{"compound": "C24H14N2", "space_group": "P2_1, no. 4", "method": "r2SCAN+rVV10", "nearest neighbours (C–H) [Å]": 1.07, "nearest neighbours (C–C) [Å]": 1.21, "nearest neighbours (C–N) [Å]": 1.32}
{"compound": "Tl2CaMnCl6", "space_group": "R-3", "method": "r2SCAN+U+rVV10", "band centre from the valence band top (filled shells, Cl 3p) [eV]": -1.85}
{"compound": "Li8NpSe6", "space_group": "R-3, no. 148", "method": "r2SCAN meta-GGA", "largest spin moment within a sphere [μB]": 3.05}
{"compound": "Br4Rb2Sn", "space_group": "Cmmm, no. 65", "method": "r2SCAN+rVV10", "energy above hull [meV/atom]": 63, "cohesive energy [eV/atom]": 3.05, "density [g/cm³]": 3.33, "formation energy with spin-orbit coupling [eV/atom]": -1.459}